First-principles data

PET-OMat-S (machine-learned potential) gives SrAgSn3 (space group I4mm) (remark: without LO-TO splitting) a highest phonon wavenumber at q = 0 (without LO–TO splitting) of 164 1/cm.